Calculated properties

formula  space group  system  expt.  functional  result
Cu2PS4  I-42m  -  -  GGA-PBEsol  incompressibility 47 GPa
cubic Al4Sc3Y  #229  -  -  r²SCAN  mass per unit volume 3.393 g cm⁻³; average nearest-neighbor distance 2.976 Å; lattice constant a 6.873 Å; average distance between Y and its 8 nearest neighbours 2.976 Å; average distance between Sc and its 8 nearest neighbours 2.976 Å
tetragonal RhTa  #123  (101) facet, film thickness 18.2 Å  bulk RhTa (phase not stated): band gap 0 eV (a metal, no gap)  DFT-LDA  calculated VBM–CBM gap 0.00 eV
rhombohedral ordered Mg0.2Hg0.8Te  #160  -  -  r²SCAN  formation enthalpy -0.37 eV per atom
Y5RuAg4  -  (101) film, about 10 Å thick (on the ordered crystal's own axes), with Cu for the outermost Ag  -  HSE  calculated VBM–CBM gap 0.00 eV
orthorhombic FeMnNi4Pd2  #25  -  -  GGA-PBEsol  N(E) within ~0.4 eV of EF 0.885 states/eV per atom; DOS spin polarization near EF -22.62 %; largest local magnetic moment (spin contribution) 3.368 Bohr magnetons
tetragonal Al3Ti2  #83  (110) facet, film thickness 4.4 Å  -  HSE  calculated VBM–CBM gap 0.00 eV
tetragonal Ag2Al2La  #129  neutral V_Al (5-fold site), pure-element reservoirs, 40-atom supercell  -  GGA-PBEsol  E_f 1.61 eV
InGaS2  P21/m  (010) surface, 11.0 Å film  -  GGA-PBEsol  surface energy σ 0.30 J/m^2
rhombohedral Mg2PtSr  #160  (11-20) facet, film thickness 11.5 Å  -  vdW-DF3-opt1  calculated VBM–CBM gap 0.00 eV
tetragonal MnNi2Pd  #123  -  -  GGA-PBEsol  N(E) within ~0.4 eV of EF 1.117 states/eV per atom; DOS spin polarization near EF 10.18 %; largest local magnetic moment (spin contribution) 3.383 Bohr magnetons
rhombohedral Ag2SrZn  #160  -  -  r²SCAN  lattice constant a 4.581 Å; c 16.09 Å; mass per unit volume 6.281 g cm⁻³; average nearest-neighbor distance 2.822 Å; shortest interatomic contact 2.653 Å